Calculated properties

Compound & Symmetry & System & Theory & Electron band mass [mₑ] \\
\hline
MgCd$_2$S$_3$ & #156 & +3.6% (0001) biaxial strain, out-of-plane dimension fixed & WC & 0.15 \\
Cu$_2$SOH$_2$ & #31 & - & r2SCAN & 0.45 \\
Cs$_2$SrMgI$_2$Br$_4$ & #139 & - & r2SCAN & 0.31 \\
RbCdYBr$_5$Cl & #1 & - & LAK & 0.60 \\